First-principles data

cesium sodium lead oxide CsNaPbO3 in C2/c | r2SCAN+rVV10 | magnetic moment per atom: 0.0 μB/atom
MgCoGe in P4/nmm | r2SCAN+rVV10 (remark: the magnetic order is undecided) | magnetic moment per atom: 0.0 μB/atom
magnesium nickel germanide MgNiGe in Pnma | r2SCAN | magnetic moment per atom: 0.0 μB/atom
zirconium niobium boride ZrNbB2 in Amm2 | r2SCAN | magnetic moment per atom: 0.0 μB/atom
cesium potassium mercury fluoride Cs4KHg3F12 in Im-3m | r2SCAN | magnetic moment per atom: 0.1 μB/atom
Zr8Ru3Zn in P4/mmm | r2SCAN | magnetic moment per atom: 0.0 μB/atom
Ti-Ta-Fe-Al compound TiTa2Fe8Al in P3m1 | r2SCAN | magnetic moment per atom: 1.3 μB/atom
yttrium cobalt silicide YCo2Si in Cmcm | r2SCAN | magnetic moment per atom: 0.0 μB/atom